Simulation summary

When the GaAs₁₋ₓSbₓ (x = 0.75)/AlAs interface, (110) orientation, at the in-plane lattice constant of In₀.₃Ga₀.₇As is calculated with HSE06+SOC, the ΔEc (second layer relative to the first layer) is 0.0673 eV, the ΔEv (first layer relative to the second layer) is 1.37 eV, the theoretical band gap of the first layer is 0.462 eV and the theoretical band gap of the second layer is 1.90 eV.

We ran HSE06+SOC on the InₓAl₁₋ₓAs (x = 0.75)/In₀.₁₈₇₅Al₀.₈₁₂₅As₀.₃₁₂₅Sb₀.₆₈₇₅ interface, (001) orientation, at the in-plane lattice constant of In₀.₇₅Al₀.₂₅As and found that its ΔEc (second layer relative to the first layer) is 0.931 eV, its ΔEv (first layer relative to the second layer) is -0.379 eV, its theoretical band gap of the first layer is 0.851 eV and its theoretical band gap of the second layer is 1.40 eV.

When a PdSi/Si(001) Schottky junction is calculated with r2SCAN with HSE06 band edges, the electron barrier height is 0.624 eV and the hole barrier height is 0.495 eV.

We ran r2SCAN+rVV10 with HSE06 band edges on trigonal BeF₂(10-11) grown on tetragonal KrF₂(211) and found that its ΔEv (film relative to the substrate) is -1.28 eV and its ΔEc (film relative to the substrate) is 5.14 eV.

When Ni(001)/X2 oxyorthosilicate-type Y₂SiO₅(001) is calculated with r2SCAN+rVV10 with HSE06 band edges, the electron barrier height is 3.39 eV.

We ran r2SCAN+rVV10 with HSE06 band edges on trigonal CaO₂H₂(0001) grown on cubic BN(110) and found that its ΔEv (film relative to the substrate) is 1.47 eV and its ΔEc (film relative to the substrate) is 1.82 eV.

When rhombohedral RhF₃(0001) with a rhombohedral GaF₃(0001) overlayer, fit 4 is calculated with r2SCAN+rVV10, the work of separation is 2.20 J/m2, the shortest film–substrate distance is 1.86 Å and the interfacial dipole energy is 0.431 eV.

We ran r2SCAN+rVV10 with HSE06 band edges on α-Ga(100)/trigonal MgBe₂N₂(0001) (remark: this method failed a lab check: a barrier's change between two metals on one substrate) and found that its electron barrier height is 3.90 eV and its hole barrier height is 1.52 eV.